First-principles data

Crystal & Space group & Functional & Result & measured \\
\hline
Al1 Cu6 Zn2 & C2/m & r2SCAN & C11 219 GPa; C12 126 GPa; C13 86.0 GPa; C22 179 GPa; C23 119 GPa; C33 225 GPa & - \\
F2 Ni1 O4 & Pca2$_1$ & r2SCAN+rVV10 & C44 4.8 GPa; C55 9.7 GPa; C66 5.8 GPa & - \\
Cu2 Ni2 Sc3 & C2/m & r2SCAN & C11 152 GPa; C12 91.7 GPa; C13 82.1 GPa; C22 121 GPa; C23 96.3 GPa; C33 122 GPa & - \\
hafnium(IV) telluride & R$\bar{3}$m & r2SCAN+rVV10 & C11 77.0 GPa; C12 14.6 GPa; C13 8.0 GPa; C33 34.0 GPa; C44 5.3 GPa; C14 -0.9 GPa & - \\
Cu1 Ga5 Sc6 & Cmmm & r2SCAN & C11 169 GPa; C12 17.5 GPa; C13 74.4 GPa; C22 167 GPa; C23 71.9 GPa; C33 114 GPa & - \\
In1 Nb2 & I4/mmm & r2SCAN & C11 214 GPa; C12 139 GPa; C13 95.8 GPa; C33 198 GPa; C44 90.9 GPa; C66 104 GPa & - \\
Fe1 Sb2 Zn1 & P$\bar{3}$m1 & r2SCAN & C11 107 GPa; C12 54.1 GPa; C13 36.4 GPa; C33 124 GPa; C44 34.1 GPa; C14 -3.3 GPa & - \\
Ga1 Na3 Se3 & P2$_1$/c & r2SCAN+rVV10 & C11 41.1 GPa; C12 14.1 GPa; C13 19.3 GPa; C22 40.6 GPa; C23 18.9 GPa; C33 41.3 GPa & - \\
Bi3 O5 & C2/m & r2SCAN & C46 -19.9 GPa & - \\
InSn2Te3 & Immm & r2SCAN+rVV10 & C44 12.5 GPa; C55 45.3 GPa; C66 12.3 GPa & - \\
S1 Se1 Sr4 Te2 & P2/m & r2SCAN+rVV10 & C46 10.5 GPa & - \\
B2 PdAl & Pm$\bar{3}$m & r2SCAN & C11 213 GPa; C12 151 GPa; C44 93.0 GPa & - \\
Mn3 O14 P4 Zn1 & P2$_1$/c & r2SCAN+U & C44 47.3 GPa; C55 43.7 GPa; C66 45.8 GPa; C15 9.9 GPa; C25 14.7 GPa; C35 16.8 GPa & - \\
Sr3Pd4In4 & Immm & r2SCAN & C44 17.5 GPa; C55 16.1 GPa; C66 48.2 GPa & - \\
PtSi64 & R-3m & r2SCAN & C11 196 GPa; C12 54.8 GPa; C13 42.6 GPa; C33 202 GPa; C44 59.3 GPa; C14 -11.6 GPa & - \\
Ga1 Si1 Ta3 & Cmmm & r2SCAN & C11 389 GPa; C12 129 GPa; C13 152 GPa; C22 368 GPa; C23 137 GPa; C33 323 GPa & - \\
As4 Cr1 Rh3 & Pm & r2SCAN & C44 61.8 GPa; C55 80.1 GPa; C66 74.5 GPa; C15 5.0 GPa; C25 5.6 GPa; C35 3.3 GPa & - \\
C2H2AgClN2S2 & P212121 & r2SCAN+rVV10 & C44 13.2 GPa; C55 11.7 GPa; C66 1.5 GPa & - \\
cubic potassium metaniobate & - & r2SCAN & C11 425 GPa; C12 80.9 GPa; C44 101 GPa & C11 = 255 GPa (cubic, high-temperature cubic phase), C12 = 80 GPa (cubic perovskite), C44 = 90 GPa (cubic, high-temperature cubic phase) \\
Y5 Zr1 & Amm2 & r2SCAN & C11 81.6 GPa; C12 21.8 GPa; C13 28.9 GPa; C22 90.2 GPa; C23 31.0 GPa; C33 82.7 GPa & - \\
In1 Nd1 Rh1 & P$\bar{6}$2m & r2SCAN & C11 132 GPa; C12 80.0 GPa; C13 83.8 GPa; C33 126 GPa; C44 44.0 GPa & - \\
As1 P1 Sb2 & R3m & r2SCAN+rVV10 & C11 122 GPa; C12 40.8 GPa; C13 26.6 GPa; C33 38.7 GPa; C44 42.4 GPa; C14 23.9 GPa & - \\
Ag2 P4 Sr3 Zn2 & P$\bar{3}$m1 & r2SCAN & C11 134 GPa; C12 45.0 GPa; C13 32.1 GPa; C33 102 GPa; C44 36.5 GPa; C14 -1.8 GPa & - \\
Ga1 Rb3 Sb2 & Ibam & r2SCAN+rVV10 & C11 18.4 GPa; C12 11.4 GPa; C13 6.7 GPa; C22 29.0 GPa; C23 9.0 GPa; C33 36.2 GPa & - \\
W4Mo5 & I4/mmm & r2SCAN & C11 523 GPa; C12 181 GPa; C13 181 GPa; C33 523 GPa; C44 126 GPa; C66 126 GPa & - \\
1T-Gd2CCl2 & P-3m1 & r2SCAN+rVV10 & C11 130 GPa; C12 37.0 GPa; C13 13.1 GPa; C33 40.4 GPa; C44 9.7 GPa; C14 0.2 GPa & - \\
scandium orthoarsenate & Cmcm & r2SCAN & C44 75.8 GPa; C55 64.8 GPa; C66 37.3 GPa & - \\
Ag2 Cu1 Si1 Te4 & I$\bar{4}$ & r2SCAN+rVV10 & C16 -0.3 GPa & - \\
fluorite-type lanthanum dihydride & Fm$\bar{3}$m & r2SCAN & C11 94.2 GPa; C12 49.1 GPa; C44 51.4 GPa & - \\
Sr2GaSi & P21/m & r2SCAN & C11 68.2 GPa; C12 18.5 GPa; C13 22.6 GPa; C22 94.4 GPa; C23 18.7 GPa; C33 76.4 GPa & - \\
Ba1 F5 Fe1 & P2$_1$/c & r2SCAN+U & C46 -5.4 GPa & - \\
C$_4$H$_2$CoN$_2$O$_5$S & P2$_1$ & r2SCAN+rVV10 & C46 -0.3 GPa & - \\